First-principles data

compound; space group; system; theory; remark; result; observed
Zn2InAlO5; P63/mmc; -; LDA; -; formation energy -2.3 eV per atom; -
α-tungsten monocarbide; -; -; r2SCAN; -; DOS near E_F (about ±0.2 eV) 0.147 states/eV per atom; -
La2TiBiO6; R3; at 2 GPa; r2SCAN; -; largest local magnetic moment (spin contribution) 0.106 Bohr magnetons; -
GeSe; -; sheet, +2% uniaxial strain in its plane, at right angles to a shortest lattice vector; PBEsol; -; in-plane transverse strain -0.743 %; -
willemite-II trisilicon tetranitride; -; at 20 GPa; PBE; -; "a-axis lattice constant 6.338 Å; mass per unit volume 3.659 g/cm3; average nearest-neighbour interatomic distance 1.718 Å; shortest N–neighbor distance in the first coordination shell 1.718 Å; longest N bond length in the first coordination shell 1.718 Å; volume strain ε_V -6.771 %"; Si3N4 (hexagonal) at ambient pressure: density 3180 kg/m³
Ca4AlBi; P4mm; -; r2SCAN; -; average volume per atom 33 A^3/atom; -
Al1 As6 In5; P-4m2; at 6 GPa; PBEsol; -; average volume per atom 25 A^3/atom; -
manganous sulfate; Cmcm; +0.75% biaxial strain in the (100) plane; PET-OMat-S+D3(BJ) (machine-learned potential); -; "energy difference ΔE with respect to the unstrained lattice 0.384 meV atom⁻¹; mean in-plane stress (negative in compression) 0.679 GPa"; -
Cu2 Li1; P-3m1; -; PBE; -; formation energy 0.0 eV per atom; -
Mo2 N4 Ta1 W1; P3m1; -; PBEsol; -; DOS near E_F (about ±0.2 eV) 0.706 states/eV per atom; -
O8 Si3 Zr1; C2; -; LAK; doubtful; directionally averaged hole effective mass (harmonic mean) 4.000 m_0; -
Ge2C3; R3m; -; rVV10; -; average volume per atom 12 A^3/atom; -